Compound, Space group, System, Method, Remark, Result
Au₄K₄S₃Se, "Pm, monoclinic", -, WC, doubtful: it includes the strain energy of another functional's geometry, enthalpy of formation -0.71 eV atom⁻¹
Cd2Pb2ZnSe5, R3m, on the lattice of Cd2Hg2ZnSe5, PET-MAD-S 1.6 (machine-learned potential), -, lowest ω_opt(Γ) (< 0 if imaginary) -40.16 1/cm
W2Nb, Cmcm, -, PBEsol+DMFT, -, largest long-lived d-shell local moment in the paramagnetic state 0.054 μ_B; highest instantaneous on-site magnetic moment of the d electrons 1.704 μ_B; mass enhancement m*/m 1.026
magnesium cadmium zinc telluride (MgCdZn₂Te₄), "Amm2, orthorhombic", -, evGW@r²SCAN, -, calculated smallest direct gap 2.592 eV